Simulation summary

Task: estimate the r2SCAN+rVV10 with HSE06 band edges result for Fm-3m TiN(100) on P-62m SrAs(10-10) (remark: this method failed a lab check: a barrier's change between two metals on one substrate).
Answer: electron barrier -0.0859 eV and hole barrier 0.657 eV

Q: What does r2SCAN+rVV10 with HSE06 band edges give for R-3m PdCoO2(01-12) on P42/nmc HfO2(100) (remark: this method failed a lab check: a barrier's change between two metals on one substrate)?
A: The electron barrier is 3.48 eV and the hole barrier is 2.83 eV.

Task: estimate the r2SCAN+rVV10 with HSE06 band edges result for hexagonal TaB2(10-12) on a GaSe(0001) (P6_3/mmc) substrate (remark: this method failed a lab check: a barrier's change between two metals on one substrate).
Answer: electron barrier 1.06 eV and hole barrier 0.734 eV

Q: What does r2SCAN+rVV10 with HSE06 band edges give for an In(101) coating on corundum-type Al2O3(11−20)?
A: The electron barrier is 2.93 eV.